DFT results

r²SCAN+rVV10//rev-vdW-DF2 run on the reaction Ru(Me-amd)2* + H* → Ru(Me-amd)* + HMe-amd* on Ru(10-15), HMe-amd: N,N'-dimethylacetamidine, Me-amd: N,N'-dimethylacetamidinate (remark: the same calculation in rev-vdW-DF2 missed its lab check; the barrier may be far too high, as the path may not begin at the reactant's lowest pose) finished: activation energy relative to the separately adsorbed reactants = 1.55 eV
rev-vdW-DF2 run on reaction Mo(C6H6)(CO)3* + O* → Mo(CO)3* + cyclo[CH(O)CHCHCHCHCH]* on Mo(110) (remark: this method missed its lab check; only an estimate, as no saddle converged) finished: activation energy relative to the separately adsorbed reactants = 3.38 eV